DFT results

1. sodium hexafluorovanadate(III) (Na3VF6) (space group P2_1/c, #14): HISS (remark: doubtful) computed max. energy gap near EF 5.313 eV
2. CoCuAl (100) (space group P2_1/m, #11), film 3.8 angstroms in thickness: HSE03 net spin moment 0.59 Bohr magnetons per atom
3. BaZnCl4 (001) (space group Pbcn, #60), film 6.8 angstroms in thickness: r2SCAN+D4 IP 8.12 eV
4. 3R-silver nickel oxide (space group R-3m, #166): EV93 net spin moment 0.25 Bohr magnetons per atom
5. Ti10Ga6N (space group P-31m), W substituting for Ti (site 2 of 3), 1 in 20: DFT-r2SCAN substitution energy E_sub 0.73 eV
6. MnPd9Au2 (space group P4/mmm, #123), Ag_Au, substituted fraction x = 1/4: WC electronic DOS in a window of about ±0.4 eV centered on the Fermi energy 1.054 states/eV per atom, spin polarisation in the vicinity of the Fermi level 2.20 %, maximum local spin moment 3.914 μ_B
7. titanium digermanide (TiGe2), slab model of the (0001) surface, ~11 Å thick, outermost Ti replaced by V: DFT-r2SCAN net spin moment 0.25 Bohr magnetons per atom
8. K2Cd2SSe2 (space group C2/m, #12): DFT-r2SCAN (remark: doubtful) directionally averaged hole effective mass (harmonic mean) 0.746 m_e
9. InAl2NP2 (100) (space group I-4m2, #119), film 3.7 angstroms in thickness: DFT-HSE06 surface energy γ 0.63 J m⁻²
10. Pb2Sn2SeTe2S (space group Pm, #6): DFT (LDA) (remark: doubtful: it includes the strain energy of another functional's geometry) mixing energy relative to Pb2Sn2SeTe3 and Pb2Sn2SeS3 in the R3m structure 26.30 meV per atom
11. Cd2SSe (space group P-4m2, #115), Br_Se, substituted fraction x = 1/8: DFT-r2SCAN substitution energy E_sub 0.71 eV
12. CuIn4AlSe8 (space group P-42m), S substituting for Se (next to 1 Al and 2 In), 12.5% S: DD-r2SCANH computed max. energy gap near EF 1.464 eV, computed E_LUMO − E_HOMO 1.464 eV
13. Sc6InGaAl4N12 (space group Cm): DFT-HSE06 (remark: doubtful: it includes the strain energy of another functional's geometry) mixing energy relative to Sc3GaAl2N6 and Sc3InAl2N6 in the P3m1 structure -3.397 meV per atom
14. Mg3Y3Ir2Zn (space group P31m): DFT-r2SCAN lattice constant a 7.402 Å, lattice parameter c 3.981 Å
15. Cs2TeCl4I2 (space group I4/m, #87): DFT-HSE06 computed max. energy gap near EF 2.370 eV, computed E_LUMO − E_HOMO 2.370 eV
16. Fe2CoGe (space group F-43m, #216), Mn_Co, substituted fraction x = 1/8: vdW-DF2 (remark: doubtful: it includes the strain energy of another functional's geometry) substitution energy E_sub 0.23 eV